Simulation summary

formula & symmetry & system & theory & remark & result & observed \\
\hline
orthorhombic scandium aluminum indium nitride (Sc₄AlInN₆) & Pmmn, #59 & (010) surface plane, 14.2 Å thin film & PBE & - & VBM depth below vacuum 3.32 eV & - \\
trigonal ordered In₀.₅Ga₀.₅Se & P3m1, #156 & neutral gallium-on-indium antisite (Ga_In) (site 3 of 3), pure-element reservoirs, 36-atom supercell & r²SCAN+D3(BJ) & - & E_form -0.12 eV & - \\
orthorhombic cobalt nickel silicide (CoNiSi) & Pnma, #62 & (010) surface plane, 7.3 Å thin film & PBEsol & - & WF 5.05 eV & - \\
cubic Ba₂LaPO₆ & Fm3̄m, #225 & - & r2SCAN & - & mean atomic volume 14.0 Å³/atom & - \\
alpha-quartz GeO₂ & P3₁21, #152 & - & HSE06 & - & computed max. energy gap near EF 5.425 eV; computed E_gap (HOMO-LUMO) 5.425 eV & band gap = 6.6 eV (hexagonal, quartz type) \\
orthorhombic zirconium niobium nitride (ZrNbN₂) & Pmma, #51 & - & PET-OMat-S (machine-learned potential) & - & K0 265 GPa & - \\
Ga2TeSe & - & sheet & PBEsol+D3 & doubtful & VBM depth below vacuum 5.20 eV & - \\
rutile-type RuO₂ & - & arsenic-on-oxygen substitution (As_O), 1/16 substitution & PBE & - & DOS near EF (about ±0.4 eV) 0.647 states/eV per atom & - \\
monoclinic indium gallium selenide (In₅GaSe₆) & Cm, #8 & - & HSE06@PBE & - & computed minimum vertical band gap 1.047 eV & - \\
trigonal Ti-Al compound TiAl & P3̄m1, #164 & - & r2SCAN & - & DOS near EF (about ±0.2 eV) 0.713 states/eV per atom; Fermi-surface average of vF 3.977 10⁵ m/s & - \\
monoclinic titanium molybdenum silicide (TiMoSi₄) & P2/c, #13 & (001) surface plane, 8.9 Å thin film & LDA & - & DOS near EF (about ±0.2 eV) 0.580 states/eV per atom & - \\
Pd2GeSi & Pmc21 & (010) surface, 18.5 Å film & PBEsol & - & ⟨dNN⟩ 2.442 Å; geometric slab thickness excluding atomic radii 17.21 Å; shortest interatomic distance 2.360 Å & - \\
orthorhombic ordered W₀.₅Mo₀.₅O₃ & Pmn2₁, #31 & 2D form, 2 ML & r2SCAN & - & VBM depth below vacuum 9.13 eV & - \\
ZnTiMoO6 & Cm & (010) surface, 3.7 Å film & PBE & - & electron affinity 4.52 eV & - \\
cubic Si₄GeC₃ & P4̄3m, #215 & - & LDA & - & formation energy referenced to the F4̄3m phases of SiGe and SiC 397.6 meV atom⁻¹ & - \\
rhombohedral PbSiGe₂ & R3m, #160 & - & PBE & - & DOS near EF (about ±0.4 eV) 0.157 states/eV per atom & - \\
monoclinic GeSiN₂O & Cm, #8 & gallium-on-silicon substitution (Ga_Si), 1/6 substitution & PBEsol & - & largest atomic spin magnetic moment 0.150 μB & - \\
(110)-oriented B2 KI surface & - & 12.3 Å thin film & PET-MAD-S 1.6+D3(BJ) (machine-learned potential) & - & surface energy σ 0.24 J/m² & KI (Fm-3m): surface energy = 0.139 J/m² ((001) face, extrapolated to 0 K, cleavage or contact angle) \\
(010)-oriented orthorhombic BiSeCl surface & Pnma, #62 & 8.3 Å thin film & HSE06@PBE & - & electron affinity 3.64 eV & - \\
W₃Se₅S & - & antimony-on-selenium substitution (Sb_Se) (site 2 of 3) in a sheet, 1/20 substitution & PBEsol & - & cell parameter a 5.627 Å; distance between the outermost atomic planes 3.747 Å; ⟨dNN⟩ (dopant site, 3-fold coordination) 2.762 Å; per-atom area change ΔA/A0 0.035 % & - \\
trigonal indium gallium aluminum nitride (In₂GaAl₃N₆) & P3m1, #156 & selenium-on-nitrogen substitution (Se_N) (site 6 of 6), Se doping level: 16.7% & r2SCAN & - & computed E_gap (HOMO-LUMO) 0.000 eV & - \\
(100)-oriented orthorhombic SnSi₂CGe₂ surface & Imm2, #44 & 7.5 Å thin film & PBEsol & - & WF 4.82 eV & - \\
TiSi & Cmmm & (100) surface, 5.5 Å film & PBE & - & DOS near EF (about ±0.2 eV) 0.953 states/eV per atom & - \\
wurtzite AlN & P63mc & - & HSE06@PBE & - & computed max. energy gap near EF 5.323 eV; computed E_gap (HOMO-LUMO) 5.323 eV & band gap = 6.2 eV (2H, direct) \\